First-principles data

With r²SCAN-D4//ωB97X-D3(BJ), we obtain for the gas-phase dissociative ionization e⁻ + HfCp(NH2) → HfCp + NH2⁺ + 2 e⁻ (remark: not checked against measurements) a thermochemical threshold energy at 0 K of 15.50 eV.

Calculations on the gas-phase dissociative ionization e⁻ + ZnMe(hmds) → Zn(hmds)⁺ + CH3 + 2 e⁻ (hmds: bis(trimethylsilyl)amido) with r²SCAN-D4//ωB97X-D3(BJ) (remark: not checked against measurements) yield a thermochemical threshold energy at 0 K of 10.36 eV.

Calculations on the gas-phase dissociative electron attachment e⁻ + InMe2(OAc) → InMe(OAc) + CH3⁻ with r²SCAN-D4//ωB97X-D3(BJ) (remark: not checked against measurements) yield a thermochemical threshold energy at 0 K of 2.62 eV.

Calculations on the gas-phase dissociative ionization e⁻ + Sn(OH)(OiPr) → Sn(OiPr)⁺ + OH + 2 e⁻ with ωB97M-V//ωB97X-D3(BJ) (remark: not checked against measurements) yield a thermochemical threshold energy at 0 K of 10.38 eV.

With r²SCAN-D4//ωB97X-D3(BJ), we obtain for the gas-phase dissociative electron attachment e⁻ + ZnCl(hfac) → ZnCl⁻ + hfac (hfac: hexafluoroacetylacetonato) (remark: not checked against measurements) a thermochemical threshold energy at 0 K of 2.15 eV.

With CCSD(T)//ωB97X-D3(BJ), we obtain for the gas-phase dissociative electron attachment e⁻ + InMe2(vinyl) → InMe2⁻ + C2H3 (remark: not checked against measurements) a thermochemical threshold energy at 0 K of 1.79 eV.

With B2GP-PLYP-D3(BJ)//ωB97X-D3(BJ), we obtain for F⁻ formation from gaseous CF3OH by electron-induced ion-pair dissociation, leaving CF2OH⁺ (parent molecule: trifluoromethanol) (remark: not checked against measurements) a thermochemical threshold energy at 0 K of 9.79 eV.

Calculations on dissociative ionization of gaseous CCl3Br into CCl3 + Br⁺ + 2 e⁻ by electron impact with CCSD(T)//ωB97X-D3(BJ) yield a thermochemical threshold energy at 0 K of 13.93 eV.

Calculations on the dissociative attachment process e + AsO2I → O + AsOI⁻ in the gas phase with r²SCAN-D4//ωB97X-D3(BJ) (remark: not checked against measurements) yield a thermochemical threshold energy at 0 K of 1.10 eV.

Calculations on dissociative electron capture by gaseous ReF4 to give ReF3 + F⁻ with ωB97M-V//ωB97X-D3(BJ) (remark: not checked against measurements) yield a thermochemical threshold energy at 0 K of 1.23 eV.

With B2GP-PLYP-D3(BJ)//ωB97X-D3(BJ), we obtain for the gas-phase DEA channel Si(CF3)Cl + e⁻ → SiCl⁻ + CF3 (remark: not checked against measurements) a thermochemical threshold energy at 0 K of 1.67 eV.

With PBE0-D3(BJ)//ωB97X-D3(BJ), we obtain for dissociative electron capture by gaseous SnH2F to give SnHF + H⁻ (remark: not checked against measurements) a thermochemical threshold energy at 0 K of 0.95 eV.

With CCSD(T)//ωB97X-D3(BJ), we obtain for the dissociative attachment process e + SbOBr → O + SbBr⁻ in the gas phase (remark: not checked against measurements) a thermochemical threshold energy at 0 K of 2.90 eV.

With PBE0-D3(BJ)//ωB97X-D3(BJ), we obtain for the gas-phase ion-pair formation e⁻ + GaMe2Br → GaMeBr⁺ + CH3⁻ + e⁻ (remark: not checked against measurements) a thermochemical threshold energy at 0 K of 10.02 eV.

With r²SCAN-D4//ωB97X-D3(BJ), we obtain for the gas-phase dissociative ionization e⁻ + Se(vinyl) → Se⁺ + C2H3 + 2 e⁻ (remark: not checked against measurements) a thermochemical threshold energy at 0 K of 12.99 eV.

With ωB97M-V//ωB97X-D3(BJ), we obtain for the gas-phase dissociative ionization e⁻ + GaH3(AsH3) → GaH3 + AsH3⁺ + 2 e⁻ (remark: not checked against measurements) a thermochemical threshold energy at 0 K of 10.04 eV.